Within r²SCAN+rVV10, the reaction Zr(THF)* + 4 F* → Zr vacancy + ZrF4(THF)(g) at a top Zr atom (originally bonded to already come out onto the surface, 6.4 Å from its site, and has 6 F) on fluorinated monoclinic ZrO2(-111) surface at a F coverage of 18.0 nm⁻² (with surface reconstruction, 1.33 nm² surface cell) (remark: not checked against measurements; includes a rearrangement of the surface; the surface has many rebuilt forms, and lower ones may exist; the surface is metastable, as it has a lower form) is found to have an energy required for desorption of the etch product of 3.08 eV.
Within transition-state theory on r²SCAN+rVV10, the reaction MoCl5 → MoCl4* + Cl* (opening one of the surface's Si-O bonds) on amorphous SiO2 surface with 4.1 F atoms per nm² (surface cell area 1.45 nm², p = 10 Pa) (remark: this method missed its lab check on sticking probabilities; one patch of a glass that a learned potential made; the product can fall back, so it assumes a further step that takes 1 s; the slab has a lower form; with estimated vibrations) is found to have a log₁₀ of the net reaction rate per surface site (s⁻¹) at 150 °C, side reactions ignored of -9.2, a log₁₀ of the net reaction rate per surface site (s⁻¹) at 250 °C, side reactions ignored of -9.7, a log₁₀ of the net reaction rate per surface site (s⁻¹) at 350 °C, side reactions ignored of -10.4 and a log₁₀ of the net reaction rate per surface site (s⁻¹) at 450 °C, side reactions ignored of -11.0.
Diffusion of interstitial B in nickel monosilicide in Pnma (in the direction of most rapid transport, [100]) was studied in r²SCAN+rVV10 + harmonic transition-state theory on rescaled r²SCAN geometries and vibrations (remark: not checked against measurements; a lower path may have been missed; most of the impurity would be trapped at vacancies, so a measured diffusivity would be lower), where its common logarithm of the diffusion constant in m² s⁻¹ at 100 °C equals -19.4, its common logarithm of the diffusion constant in m² s⁻¹ at 400 °C equals -13.5, its common logarithm of the diffusion constant in m² s⁻¹ at 800 °C equals -10.7, its effective activation energy of diffusivity, −kB d(ln D)/d(1/T), at 400 °C equals 0.99 eV and its common logarithm of the diffusion frequency factor D₀ in m²/s at 400 °C equals -6.1.
Within RPBE, Mn at the Ir(111)/TiN(111) coincidence interface with Ti-terminated TiN (one impurity atom per 1.02 nm², near-coincidence match of 16:13 surface cells, in-plane rotation 13.9°, misfit accommodated by straining TiN 0.8% and 0.8%) (remark: the same calculation in r2SCAN missed its lab check; an idealized interface, with no sites tried inside the TiN; the conductor would break within itself first) is found to have a change in Griffith work of interfacial separation per solute atom (Rice-Wang, negative if embrittling), solute on the TiN fracture surface of 1.30 eV.
Within DFT-r2SCAN, diffusion of interstitial Be in beta-trisilicon tetranitride (path: the lowest for long-range travel along one line, charge +2) (remark: a rival form or path lies close; not checked against measurements) is found to have a migration barrier at a hydrostatic volumetric strain of -1.5% of 0.236 eV, a migration barrier at a hydrostatic volumetric strain of +1.5% of 0.412 eV, a migration energy at -2% biaxial strain in the (001) plane of 0.224 eV, a migration energy at +2% biaxial strain in the (001) plane of 0.434 eV, a minimum hopping barrier among orientations at ε = -1% under uniaxial stress σ ∥ [100] of 0.294 eV and a minimum hopping barrier among orientations at ε = +1% under uniaxial stress σ ∥ [100] of 0.344 eV.
Within r²SCAN-D4/SMD//B3LYP-D4, the NH2OH + Si2H6 reaction yielding SiH3(ONH2) + SiH4 in water (undissociated species, c = 1 mol/L, pure H2O as implicit solvent only) (remark: checked against only a few measurements) is found to have a Gibbs free energy of reaction at 25 °C of -66.4 kJ/mol.
the aqueous etching reaction in which HF acts with HCl to split the Si–N bond of Si(NHSiH3)3-NH2 (a model cluster for Si3N4) (1 M pre-complexed etchant, +3 explicit H2O, associative route) was studied in ωB97M-V/C-PCM//B3LYP-D4 (remark: this method missed its lab check; the change with temperature is unreliable; ωB97M-V's Si-N barriers are far below those from measured etch rates), where its lg(k/s⁻¹) per bond from Eyring theory at 80 °C and c(preassociated etchant) = 1 mol/L equals 7.3.
the reaction cyclo[CH(SiH3)CHCHCHCH]* → (Cp)* + SiH3* on Si-terminated C49-TiSi2(021) (axes a < c < b) was studied in rev-vdW-DF2 (remark: not checked against measurements), where its reaction energy for separately adsorbed reactants and products equals 0.06 eV.
A Ga atom (bonded to 5 O at 1.85 to 2.13 Å) in a-InGaZnO4 at a low density of 5.24 g/cm³ (pristine structure from quench run 4) was studied in DFT-r2SCAN (remark: such values missed their lab check; a learned potential made the glass), where its ⁷¹Ga quadrupole coupling C_Q (eQV_zz/h) equals 19.9 MHz and its electric field gradient asymmetry parameter equals 0.52.
Within DFT-r2SCAN, F_i at the (211) twin in C11b MoSi2 (most stable interstitial site, solute coverage of 1 atom per 0.85 nm²) (remark: not checked against measurements) is found to have an E_segr vs interstitial solute in bulk MoSi2 (<0 = bound) of -3.06 eV.
Co diffusing by the vacancy mechanism in divanadium nitride in P-31m (on the V sublattice, in a pair with one V vacancy) was studied in DFT-r2SCAN (remark: not checked against measurements), where its impurity–vacancy binding energy (positive if attractive) equals 0.40 eV.
Within PBEsol ΔSCF on r²SCAN+rVV10 geometries, a surface O atom (bonded to 3 Al, and to Al of the adsorbate; level with the adsorbate-free surface's top heavy atom; one of 3 alike) beside reacted AlHMe2 (split into CH3Al (on O), H (on Al) and CH3 (on Al)) on bare alpha-Al2O3 (0001) (surface coverage 0.73 nm⁻²) (remark: its lab check passed, but had no case like this; other products may be lower) is found to have an O 1s binding energy (referenced to the vacuum level of the adsorbate-free surface, calibrated to one measured line) of 536.23 eV and an O 1s relative binding energy (substrate line set to zero) of 0.76 eV.
Within ωB97X-D3(BJ), gaseous Ir(EtCp)(C2H4)⁺ (doublet, cation of: (ethylcyclopentadienyl)(ethylene)iridium) is found to have an Ir partial atomic charge (Hirshfeld) of 0.33 e, a Hirshfeld charge of the ethylcyclopentadienyl group of 0.52 e, a sum of Hirshfeld atomic charges over the ethylene ligand of 0.15 e, a Hirshfeld spin population ρ_spin(Ir) of 0.63, a Hirshfeld spin population on the ethylcyclopentadienyl ligand of 0.22 and a Hirshfeld spin population on the ethylene ligand of 0.15.
Within DFT-r2SCAN, a single N-for-O substitution in an amorphous oxide with cation composition In:Ga:Zn = 2:1:2 (charge +1, as N bonded to an O, with O bonded to Ga at 1.98 Å, In at 2.26 Å, In at 2.42 Å, and N bonded to Ga at 1.95 Å, In at 2.18 Å, In at 2.25 Å) (remark: a learned potential made the glass) is found to have an O-N bond length of 1.566 Å, a highest harmonic wavenumber of the defect with the host atoms frozen of 699 cm⁻¹, a Bader charge on that O atom of -0.89 e and a Bader charge on that N atom of -0.92 e.
Si(OH)F2–OSiH3 + H2O (aqueous Si–O cleavage assisted by HF, SiO2 cluster model) (3 additional explicit H₂O, etchant at 1 mol L⁻¹, associative reaction path) was studied in LC-ωPBE-D3(BJ)/SMD//B3LYP-D4 (remark: this method missed its lab check), where its maximum Gibbs energy rise from the reactants or any minimum to a later transition state at 25 °C equals 55.0 kJ/mol and its decadic logarithm of the Eyring–Polanyi rate per bond in s⁻¹ at 25 °C with etchant at 1 mol dm⁻³ equals 3.2.
Within ωB97M-V//PBE0-D3(BJ), the gas-phase reaction SiF3(NHiPr) → SiHF3 + HN=CMe2 (remark: not checked against measurements) is found to have a ΔH_298K for the reaction of 156.9 kJ/mol, a reaction Gibbs energy, ΔrG, at T = 298 K and p = 1 bar of 109 kJ/mol, a reaction Gibbs energy, ΔrG, at T = 500 K and p = 1 bar of 75 kJ/mol and a reaction Gibbs energy, ΔrG, at T = 700 K and p = 1 bar of 41 kJ/mol.
the Σ67 (337)[1-10] symmetric tilt grain boundary in fcc Ir was studied in PBEsol with spin–orbit coupling + Landauer transport (remark: the same calculation in r2SCAN missed its lab check), where its RA product equals 0.626 fΩ m², its average reflection probability R equals 54.6 % and its Landauer conductance divided by cross-sectional area equals 0.8721 ×10¹⁵ S/m².
Hf(NO3)4 adsorbed on Si(100)-(2×1), with one H on each dimer atom (1.18 nm² cell) was studied in optB88-vdW//r²SCAN+rVV10 (remark: not checked against measurements; a lower, reacted state exists), where its adsorption energy for molecular (undissociated) adsorption, negative if favourable equals -0.74 eV.
the electron-induced cleavage of a free Ni(C2H4)(CO) molecule into neutral Ni(C2H4), the CO⁺ fragment ion and 2 outgoing electrons was studied in r²SCAN-D4//ωB97X-D3(BJ) (remark: not checked against measurements), where its thermochemical threshold at 0 K equals 16.32 eV.
SnFCl3 → SnFCl2 + Cl (gas phase) was studied in B2GP-PLYP-D3(BJ)//ωB97X-D3(BJ) (remark: not checked against measurements), where its energy required to break the bond at T = 0 K equals 3.50 eV.
Within r²SCAN-D4//ωB97X-D3(BJ), gaseous Mo(CO)(N2)⁻ (quartet, anion of: carbonyl(dinitrogen)molybdenum) (remark: the doublet is spin-contaminated, so the true gap may differ much; a ground state's spin is unsure) is found to have a doublet-state electronic energy with respect to the quartet state of 0.58 eV.
Within DFT-r2SCAN, an In atom (neighbours O at 2.10, 2.11, 2.11, 2.20 and 2.35 Å; nearest metal In at 3.08 Å; 2.36 Å from the defect) at an O vacancy (charge +1; the missing O was bonded to 1 In, 1 Ga and 2 Zn; nearest metals Ga at 1.7 Å, Zn at 2.3 Å, In at 2.4 Å, Zn at 2.5 Å and Zn at 3.3 Å) in amorphous In-Ga-Zn oxide (In:Ga:Zn = 4:1:1) (remark: not checked against measurements; a learned potential made the glass; it may ionize in a larger cell; this method's Ga and In couplings were 30 to 70% too small in two measured radicals; the isotropic part lacks core polarization; this form is never the stable one in HSE06) is found to have an isotropic ¹¹⁵In HFCC of 418 MHz, a principal value of A(¹¹⁵In) with the smallest magnitude of 394 MHz, a ¹¹⁵In hyperfine coupling tensor principal component (intermediate in magnitude) of 395 MHz and a largest-magnitude principal value of the ¹¹⁵In hyperfine tensor of 464 MHz.
Within rev-vdW-DF2//r²SCAN+rVV10, MoO2Cl2 adsorbed on a full inhibitor layer of (dimethylamino)trimethylsilane (bound by SiMe3(NMe2) → SiC5H14N* + ½ H2; 2.0 per nm²) on clean cobalt (0001) surface (1.47 nm² supercell) (remark: not checked against measurements) is found to have an adsorption energy for molecular (undissociated) adsorption, negative if favourable of -2.37 eV.
Within DFT-HSE06, Si DB with Si_2O backbonding near the HfSiO4/Si(001) interface (0.6 Å into the Si from interface 2, the lower (001) face of Si against HfSiO4, Fermi level at the VBM of Si, against H2 molecules) (remark: one site in one model; a nearby site is lower; a lower state of another sort isn't counted; not checked against measurements) is found to have a formation energy relative to the H-passivated site (q = -1) of 2.37 eV.
Within DFT-r2SCAN, an O atom (bonded to 2 Ga and 1 Zn; 3.73 Å from the defect) at interstitial H (charge +1; as a hydroxyl; nearest metals Zn at 2.6 Å, In at 2.6 Å, In at 2.8 Å, Zn at 2.8 Å and Ga at 3.0 Å) in amorphous In-Ga-Zn oxide (In:Ga:Zn = 1:1:2) (remark: not checked against measurements; a learned potential made the glass; without the cell's charged background, about 0.2 eV higher per unit of positive charge; with the core hole its sign may differ) is found to have an O 1s XPS binding energy shift (initial-state approximation) referenced to the mean of all O sites in the defect-free film of -0.11 eV and a defect-induced initial-state shift in the O 1s binding energy of the same atom of 0.12 eV.
Within r²SCAN on HSE06 geometries, Cr on Ga's site in wurtzite GaN in P63mc (charge +1, spin 1, about C3v symmetry, nucleus: Cr with 4 N at 1.87 to 1.88 Å, part of the defect and with the most spin) is found to have a N↑ − N↓ in the atom's Voronoi cell of 1.940 electrons.
Within RPBE//rev-vdW-DF2, the reaction 3 MoCl5(g) + 6 SiH3CH3(g) → Mo3Si(s) + 5 SiCl3CH3(g) + 17/2 H2(g) + CH4(g) (remark: this method missed its lab check, putting depositions too far uphill) is found to have an E_elec(products) − E_elec(reactants) of -11.53 eV, a reaction free energy ΔG(T = 200 °C, pi = 1 bar for each gas) of -13.93 eV, a reaction free energy ΔG(T = 300 °C, pi = 1 bar for each gas) of -14.38 eV and a reaction free energy ΔG(T = 400 °C, pi = 1 bar for each gas) of -14.85 eV.
Within HSE06 on r²SCAN geometries, an O atom (neighbours Ga at 1.82 Å (which has 4 O), Zn at 1.89 Å (4 O), Zn at 1.90 Å (4 O); 2.8 Å from the defect) at an O vacancy (charge +1; the missing O was bonded to 2 Ga and 2 Zn; nearest metals Zn at 1.6 Å, Ga at 1.8 Å, Ga at 2.3 Å, Zn at 2.4 Å and Ga at 3.4 Å) in amorphous multicomponent oxide with In, Ga and Zn cations in a mole ratio of 1:3:2 (remark: a learned potential made the glass; this form is never the stable one in HSE06) is found to have a s-orbital spin population in the atom's PAW sphere of 0.005 electrons and an atomic p spin population (PAW sphere) of 0.054 electrons.
the reactant complex of the gas-phase reaction Si(CH3)3(N(CH3)2) + Si(OH)(CH3)(OSiH3)2 → Si(CH3)(OSiH3)2(OSi(CH3)3) + HN(CH3)2 (singlet; second reactant: a molecular model of a silanol beside a methyl; surface modeled: a low-k organosilicate) was studied in ωB97X-D3(BJ), where its r(H–N) for the bond made in the reaction equals 1.77 Å and its Mayer bond order of the H–N bond formed in the reaction equals 0.11.
the gas-phase dissociative electron attachment e⁻ + Y(tBu)Cl2 → Y(tBu)Cl + Cl⁻ was studied in B2GP-PLYP-D3(BJ)//ωB97X-D3(BJ) (remark: not checked against measurements), where its thermochemical threshold at 0 K equals 1.88 eV.
Within r²SCAN + transition-state theory with a kT/h prefactor, a N3≡Si• dangling bond near the Si3N4/GaN polar-face interfaces (5.1 Å into the amorphous Si3N4 from interface 2, the N face, (000-1), of GaN against Si3N4, total charge 0, reaction: Si• + NH3 → Si-NH2 + H) (remark: one path at one site in one model; the bonds that change differ from those named; the released atom ends up bonded, not free; a carrier stays in the bands, so the reacting atoms have another charge; not checked against measurements) is found to have a log10 kf (kf in s⁻¹, ZPE-corrected) at 125 °C of 5.7, a log10 kf (kf in s⁻¹, ZPE-corrected) at 400 °C of 8.9, a common logarithm of the zero-point-corrected back-reaction rate in s⁻¹ at 125 °C of 5.8 and a common logarithm of the zero-point-corrected back-reaction rate in s⁻¹ at 400 °C of 8.9.
Within r²SCAN+rVV10, Fe:Hf0.5Zr0.5O2 in the antipolar Pbca phase, 12.5 cation% Fe, with compensating V_O on 3.12% of O sites (zero stress, one Hf14Zr14Fe4O62 special quasirandom structure (SQS)) (remark: not checked against measurements) is found to have an energy above the polar orthorhombic phase (Pca2_1) of -3.4 meV per formula unit.